Computed values

Within PET-MAD-S 1.6 (machine-learned potential), Al3Cu4 (R3, No. 146) is found to have a Voigt–Reuss–Hill shear modulus of 30.39 GPa, an E_VRH of 83.80 GPa, an energy difference ΔE with respect to the Immm phase of 28.77 meV atom⁻¹, a Poisson's ratio (Hill) of 0.379, a polycrystalline longitudinal sound velocity of 5.024 km s⁻¹ and a transverse wave speed cT in a polycrystalline solid of 2.219 km s⁻¹.
Within PET-OMAD-S (machine-learned potential), Cu2HgSiSeTe3 (P1) is found to have a Voigt–Reuss–Hill shear modulus of 15.59 GPa, an E_VRH of 42.15 GPa, a Poisson's ratio (Hill) of 0.351, a polycrystalline longitudinal sound velocity of 3.250 km s⁻¹, a transverse wave speed cT in a polycrystalline solid of 1.555 km s⁻¹ and a Debye temperature from elastic constants of 175.0 K.
Li2MnSe4Sn (I-4, No. 82) was studied in PET-OMat-S (machine-learned potential), where its Voigt–Reuss–Hill shear modulus equals 12.04 GPa, its E_VRH equals 31.91 GPa, its Poisson's ratio (Hill) equals 0.325, its polycrystalline longitudinal sound velocity equals 3.404 km s⁻¹, its transverse wave speed cT in a polycrystalline solid equals 1.733 km s⁻¹ and its Debye temperature from elastic constants equals 195.0 K.
zirconium germanate (I-4m2, No. 119) was studied in SevenNet-l3i5+D3(BJ) (machine-learned potential), where its Voigt–Reuss–Hill shear modulus equals 48.29 GPa, its E_VRH equals 132.2 GPa, its second-order elastic constant C11 equals 276.5 GPa, its second-order elastic constant C12 equals 95.22 GPa, its second-order elastic constant C13 equals 134.2 GPa and its second-order elastic constant C33 equals 238.7 GPa.
Mn2Fe3Pt3 (R3m) was studied in MACE-MPA-0 (machine-learned potential), where its Voigt–Reuss–Hill shear modulus equals 60.24 GPa, its E_VRH equals 157.1 GPa, its Poisson's ratio (Hill) equals 0.304, its polycrystalline longitudinal sound velocity equals 4.066 km s⁻¹, its transverse wave speed cT in a polycrystalline solid equals 2.157 km s⁻¹ and its Debye temperature from elastic constants equals 299.0 K.
Within PET-OMat-S (machine-learned potential), BiCa2Se6Ti (R-3, No. 148) is found to have a Voigt–Reuss–Hill shear modulus of 14.25 GPa, an E_VRH of 38.63 GPa, a second-order elastic constant C11 of 64.62 GPa, a second-order elastic constant C12 of 35.57 GPa, a second-order elastic constant C13 of 35.69 GPa and a second-order elastic constant C33 of 58.13 GPa.
F2HTl (R-3m, No. 166) was studied in SevenNet-0 (machine-learned potential), where its Voigt–Reuss–Hill shear modulus equals 3.48 GPa, its E_VRH equals 9.87 GPa, its second-order elastic constant C11 equals 25.28 GPa, its second-order elastic constant C12 equals 14.55 GPa, its second-order elastic constant C13 equals 17.07 GPa and its second-order elastic constant C33 equals 30.57 GPa.
Within PET-OMat-S (machine-learned potential), Au4CrTa7 (I4mm, No. 107) is found to have a Voigt–Reuss–Hill shear modulus of 52.99 GPa, an E_VRH of 145.5 GPa, a second-order elastic constant C11 of 299.5 GPa, a second-order elastic constant C12 of 118.7 GPa, a second-order elastic constant C13 of 158.1 GPa and a second-order elastic constant C33 of 244.3 GPa.
FeOSn2Ti5 (Cm, No. 8) was studied in SevenNet-0 (machine-learned potential), where its Voigt–Reuss–Hill shear modulus equals 38.86 GPa, its E_VRH equals 105.2 GPa, its Poisson's ratio (Hill) equals 0.353, its polycrystalline longitudinal sound velocity equals 5.146 km s⁻¹, its transverse wave speed cT in a polycrystalline solid equals 2.452 km s⁻¹ and its Debye temperature from elastic constants equals 328.2 K.
CaFeNiSi2 (F222, No. 22) was studied in SevenNet-0 (machine-learned potential), where its Voigt–Reuss–Hill shear modulus equals 42.53 GPa, its E_VRH equals 112.3 GPa, its highest Gamma-point phonon wavenumber of the calculated cell equals 378.3 cm-1, its energy relative to the I-4m2 ordering equals -0.297 meV atom⁻¹, its Poisson's ratio (Hill) equals 0.320 and its polycrystalline longitudinal sound velocity equals 5.934 km s⁻¹.
Within SevenNet-l3i5 (machine-learned potential), AgGa2Mg6 (P-62m, No. 189) (constrained to the Mg6CuGa2 lattice) is found to have a Voigt–Reuss–Hill shear modulus of 14.08 GPa, an E_VRH of 38.82 GPa, a second-order elastic constant C11 of 82.73 GPa, a second-order elastic constant C12 of 47.48 GPa, a second-order elastic constant C13 of 47.15 GPa and a second-order elastic constant C33 of 51.89 GPa.
Within PET-MAD-S 1.6 (machine-learned potential), Al3PtTaTi (P-3m1, No. 164) (ordered P-3m1 structure with 62% unlike-atom pairs) is found to have a Voigt–Reuss–Hill shear modulus of 101.1 GPa, an E_VRH of 252.4 GPa, a highest Gamma-point phonon wavenumber of the calculated cell of 555.6 cm-1, an energy relative to the P63mc ordering of -1.032 meV atom⁻¹, a Poisson's ratio (Hill) of 0.249 and a polycrystalline longitudinal sound velocity of 5.779 km s⁻¹.
Dy3GeLi3Si2 (P-62m, No. 189) was studied in MACE-MPA-0 (machine-learned potential), where its Voigt–Reuss–Hill shear modulus equals 44.59 GPa, its E_VRH equals 106.3 GPa, its second-order elastic constant C11 equals 101.0 GPa, its second-order elastic constant C12 equals 27.53 GPa, its second-order elastic constant C13 equals 36.30 GPa and its second-order elastic constant C33 equals 117.9 GPa.
As2CuLuMg (P3m1, No. 156) was studied in PET-MAD-S 1.6 (machine-learned potential), where its Voigt–Reuss–Hill shear modulus equals 44.54 GPa, its E_VRH equals 109.2 GPa, its second-order elastic constant C11 equals 149.7 GPa, its second-order elastic constant C12 equals 42.56 GPa, its second-order elastic constant C13 equals 35.04 GPa and its second-order elastic constant C33 equals 91.14 GPa.
AgCo8Ni (P3m1, No. 156) was studied in EAM (force field), where its Voigt–Reuss–Hill shear modulus equals 56.97 GPa, its E_VRH equals 153.3 GPa, its second-order elastic constant C11 equals 238.6 GPa, its second-order elastic constant C12 equals 141.1 GPa, its second-order elastic constant C13 equals 108.6 GPa and its second-order elastic constant C33 equals 294.5 GPa.
Within EAM (force field), PbPdTi (F-43m, No. 216) is found to have a Voigt–Reuss–Hill shear modulus of 9.62 GPa, an E_VRH of 27.90 GPa, a second-order elastic constant C11 of 114.2 GPa, a second-order elastic constant C12 of 80.61 GPa, a second-order elastic constant C44 of 6.51 GPa and a Poisson's ratio (Hill) of 0.449.